Formula & Space group & Case & Functional & Remark & Ideal strength (true stress, limited by phonon instability) [GPa] & in-plane equibiaxial strain ΔL/L$_0$ at which the lattice first becomes unstable [%] \\
\hline
cubic RuSi & Pm-3m, no. 221 & stretched equally in all directions within (111), thickness unconstrained & r²SCAN & not checked against measurements; approximate; only a few wavevectors were tested & 18.6 & 5.8 \\